Calculated properties

| Compound | Space group | Method | Remark | Energy of mixing from BaTe3 and BaS3 in the P-421m structure [meV/atom] |
|---|---|---|---|---|
| BaS₂Te | P-42₁m, No. 113 | DFT-PBE | doubtful: the cell and its end members may not have kept one structure | -58.75 |
| BaSTe₂ | P-42₁m, No. 113 | DFT-r2SCAN | doubtful: the cell and its end members may not have kept one structure | 127.6 |